* GaCa2GeAs(010) surface in P21/m, monoclinic, film thickness 8.3 Å: HSE06 calculated electronic band gap 0.34 eV
* PbGeI4 in C2/m, sheet, 3 layers: r2SCAN+rVV10 calculated direct band gap 2.485 eV
* CoIr2Mo(100) surface in I4/mmm, tetragonal, film thickness 5.7 Å: PBEsol surface energy γ 3.53 J/m²
* wurtzite cadmium sulfide, W_Cd defect, sublattice concentration 1/18: r2SCAN a-axis lattice constant 4.152 angstrom, cell length c 6.765 angstrom, mean distance between the dopant and its 4 nearest neighbours 2.337 angstrom, atomic volume change ΔΩ/Ω0 -0.585 %